Simulation summary

We ran r2SCAN+rVV10//rev-vdW-DF2 on N2H4* on the N-terminated ε-TaN(10-11) surface (remark: the same calculation in rev-vdW-DF2 missed its lab check on binding energies) and found that its harmonic ΔG_ads at 200 °C, 10 Pa is -0.90 eV, its harmonic ΔG_ads at 300 °C, 10 Pa is -0.64 eV and its harmonic ΔG_ads at 400 °C, 10 Pa is -0.38 eV.

When SiH2F2 adsorbed on the Si-terminated (112) surface of tetragonal WSi2 is calculated with optB88-vdW//rev-vdW-DF2 (remark: the same calculation in rev-vdW-DF2 missed its lab check on binding energies), the harmonic ΔG_ads at 200 °C, 10 Pa is 0.78 eV, the harmonic ΔG_ads at 300 °C, 10 Pa is 0.99 eV and the harmonic ΔG_ads at 400 °C, 10 Pa is 1.20 eV.

We ran RPBE//rev-vdW-DF2 on C2H4 on Ni-terminated δ-Ni2Si(100), indexed with b < a < c (remark: the same calculation in rev-vdW-DF2 missed its lab check on binding energies) and found that its harmonic ΔG_ads at 200 °C, 10 Pa is 0.39 eV, its harmonic ΔG_ads at 300 °C, 10 Pa is 0.62 eV and its harmonic ΔG_ads at 400 °C, 10 Pa is 0.85 eV.

We ran r2SCAN+rVV10//rev-vdW-DF2 on IrCp(CO)2 adsorbed on Si-terminated IrSi(011) (axes b < a < c) (remark: the same calculation in rev-vdW-DF2 missed its lab check on binding energies) and found that its harmonic ΔG_ads at 200 °C, 10 Pa is -1.26 eV, its harmonic ΔG_ads at 300 °C, 10 Pa is -0.95 eV and its harmonic ΔG_ads at 400 °C, 10 Pa is -0.65 eV.

We ran optB88-vdW//rev-vdW-DF2 on RhCl(PF3)2 on Si-terminated RhSi(011) (MnP prototype, axes b < a < c) (remark: the same calculation in rev-vdW-DF2 missed its lab check on binding energies) and found that its harmonic ΔG_ads at 200 °C, 10 Pa is -2.47 eV, its harmonic ΔG_ads at 300 °C, 10 Pa is -2.19 eV and its harmonic ΔG_ads at 400 °C, 10 Pa is -1.91 eV.

We ran RPBE//rev-vdW-DF2 on SiH3Cl on Mo(111) (remark: the same calculation in rev-vdW-DF2 missed its lab check on binding energies; some starts fell apart, so it may be short-lived) and found that its harmonic ΔG_ads at 200 °C, 10 Pa is -0.02 eV, its harmonic ΔG_ads at 300 °C, 10 Pa is 0.22 eV and its harmonic ΔG_ads at 400 °C, 10 Pa is 0.46 eV.

When Al(CH3)2Cl adsorbed on W(110) is calculated with RPBE//rev-vdW-DF2 (remark: the same calculation in rev-vdW-DF2 missed its lab check on binding energies; some starts fell apart, so it may be short-lived), the harmonic ΔG_ads at 200 °C, 10 Pa is 0.37 eV, the harmonic ΔG_ads at 300 °C, 10 Pa is 0.65 eV and the harmonic ΔG_ads at 400 °C, 10 Pa is 0.92 eV.

When SiCl2 on a NiSi(010) surface terminated by both Ni and Si atoms (indexed with b < a < c) is calculated with rev-vdW-DF2 (remark: this method missed its lab check on binding energies), the harmonic ΔG_ads at 200 °C, 10 Pa is -1.31 eV, the harmonic ΔG_ads at 300 °C, 10 Pa is -1.04 eV and the harmonic ΔG_ads at 400 °C, 10 Pa is -0.78 eV.

We ran RPBE//rev-vdW-DF2 on Al(CH3)ClF on Al-terminated RuAl(100) (remark: the same calculation in rev-vdW-DF2 missed its lab check on binding energies) and found that its harmonic ΔG_ads at 200 °C, 10 Pa is -0.15 eV, its harmonic ΔG_ads at 300 °C, 10 Pa is 0.14 eV and its harmonic ΔG_ads at 400 °C, 10 Pa is 0.42 eV.

When C2H2 adsorbed on Si-terminated C49-TiSi2(021) (axes a < c < b) is calculated with optB88-vdW//rev-vdW-DF2 (remark: the same calculation in rev-vdW-DF2 missed its lab check on binding energies), the harmonic ΔG_ads at 200 °C, 10 Pa is -1.04 eV, the harmonic ΔG_ads at 300 °C, 10 Pa is -0.78 eV and the harmonic ΔG_ads at 400 °C, 10 Pa is -0.52 eV.

We ran rev-vdW-DF2 on CH3C(CH3)NH on Rh(111) (remark: this method missed its lab check on binding energies) and found that its harmonic ΔG_ads at 200 °C, 10 Pa is -0.22 eV, its harmonic ΔG_ads at 300 °C, 10 Pa is 0.07 eV and its harmonic ΔG_ads at 400 °C, 10 Pa is 0.35 eV.

We ran optB88-vdW//rev-vdW-DF2 on CH2NH adsorbed on Si-terminated PtSi(011) (axes b < a < c) (remark: the same calculation in rev-vdW-DF2 missed its lab check on binding energies) and found that its harmonic ΔG_ads at 200 °C, 10 Pa is -0.69 eV, its harmonic ΔG_ads at 300 °C, 10 Pa is -0.43 eV and its harmonic ΔG_ads at 400 °C, 10 Pa is -0.17 eV.

We ran rev-vdW-DF2 on the C(CHCH3)CHCHCHCH ring adsorbed on Al/Co-terminated CoAl(110) (remark: this method missed its lab check on binding energies) and found that its harmonic ΔG_ads at 200 °C, 10 Pa is -0.99 eV, its harmonic ΔG_ads at 300 °C, 10 Pa is -0.69 eV and its harmonic ΔG_ads at 400 °C, 10 Pa is -0.40 eV.

When SiHCl3(ads) on hex. MoSi2(10-11) (Si-term.) is calculated with optB88-vdW//rev-vdW-DF2 (remark: the same calculation in rev-vdW-DF2 missed its lab check on binding energies), the harmonic ΔG_ads at 200 °C, 10 Pa is 0.67 eV, the harmonic ΔG_ads at 300 °C, 10 Pa is 0.90 eV and the harmonic ΔG_ads at 400 °C, 10 Pa is 1.13 eV.

When HBr on Si-terminated NbSi2(10-12) is calculated with optB88-vdW//rev-vdW-DF2 (remark: the same calculation in rev-vdW-DF2 missed its lab check on binding energies), the harmonic ΔG_ads at 200 °C, 10 Pa is 0.71 eV, the harmonic ΔG_ads at 300 °C, 10 Pa is 0.92 eV and the harmonic ΔG_ads at 400 °C, 10 Pa is 1.12 eV.

We ran optB88-vdW//rev-vdW-DF2 on atomic iodine adsorbed on the Si-terminated (210) surface of HfSi (b < c < a setting) (remark: the same calculation in rev-vdW-DF2 missed its lab check on binding energies) and found that its harmonic ΔG_ads at 200 °C, 10 Pa is -1.99 eV, its harmonic ΔG_ads at 300 °C, 10 Pa is -1.79 eV and its harmonic ΔG_ads at 400 °C, 10 Pa is -1.59 eV.

When HCN adsorbed on Al-terminated Al3Ta(110) is calculated with optB88-vdW//rev-vdW-DF2 (remark: the same calculation in rev-vdW-DF2 missed its lab check on binding energies), the harmonic ΔG_ads at 200 °C, 10 Pa is -0.06 eV, the harmonic ΔG_ads at 300 °C, 10 Pa is 0.20 eV and the harmonic ΔG_ads at 400 °C, 10 Pa is 0.46 eV.

When Ni(dmap)2 adsorbed on Si-terminated NiSi2(111) (dmap: 1-dimethylamino-2-propoxide) is calculated with r2SCAN+rVV10//rev-vdW-DF2 (remark: the same calculation in rev-vdW-DF2 missed its lab check on binding energies), the harmonic ΔG_ads at 200 °C, 10 Pa is -0.24 eV, the harmonic ΔG_ads at 300 °C, 10 Pa is 0.05 eV and the harmonic ΔG_ads at 400 °C, 10 Pa is 0.34 eV.

When AlH2F adsorbed on Al-terminated γ-TiAl(110) is calculated with rev-vdW-DF2 (remark: this method missed its lab check on binding energies; a bond is so stretched that an adsorbate may be little more than its pieces), the harmonic ΔG_ads at 200 °C, 10 Pa is -0.71 eV, the harmonic ΔG_ads at 300 °C, 10 Pa is -0.46 eV and the harmonic ΔG_ads at 400 °C, 10 Pa is -0.20 eV.

When atomic I adsorbed on Si/Ti-terminated Ti5Si3(0001) is calculated with RPBE//rev-vdW-DF2 (remark: the same calculation in rev-vdW-DF2 missed its lab check on binding energies; its magnetic state may differ from rev-vdW-DF2's; the program warned about an electronic state), the harmonic ΔG_ads at 200 °C, 10 Pa is -2.39 eV, the harmonic ΔG_ads at 300 °C, 10 Pa is -2.18 eV and the harmonic ΔG_ads at 400 °C, 10 Pa is -1.97 eV.

When Ru(acac)3 adsorbed on the Ru(10-15) surface (acac: acetylacetonate) is calculated with rev-vdW-DF2 (remark: this method missed its lab check on binding energies), the harmonic ΔG_ads at 200 °C, 10 Pa is -3.86 eV, the harmonic ΔG_ads at 300 °C, 10 Pa is -3.48 eV and the harmonic ΔG_ads at 400 °C, 10 Pa is -3.10 eV.

When AlH2(N(CH3)2) adsorbed on Al-terminated θ-CuAl2(001) is calculated with optB88-vdW//rev-vdW-DF2 (remark: the same calculation in rev-vdW-DF2 missed its lab check on binding energies; some starts fell apart, so it may be short-lived), the harmonic ΔG_ads at 200 °C, 10 Pa is -0.90 eV, the harmonic ΔG_ads at 300 °C, 10 Pa is -0.62 eV and the harmonic ΔG_ads at 400 °C, 10 Pa is -0.35 eV.

When CH3NH2 on Al/Sc-terminated Al3Sc(111) is calculated with rev-vdW-DF2 (remark: this method missed its lab check on binding energies), the harmonic ΔG_ads at 200 °C, 10 Pa is 0.05 eV, the harmonic ΔG_ads at 300 °C, 10 Pa is 0.28 eV and the harmonic ΔG_ads at 400 °C, 10 Pa is 0.52 eV.

We ran rev-vdW-DF2 on CH3CCH on Cu(111) (remark: this method missed its lab check on binding energies) and found that its harmonic ΔG_ads at 200 °C, 10 Pa is -0.12 eV, its harmonic ΔG_ads at 300 °C, 10 Pa is 0.13 eV and its harmonic ΔG_ads at 400 °C, 10 Pa is 0.38 eV.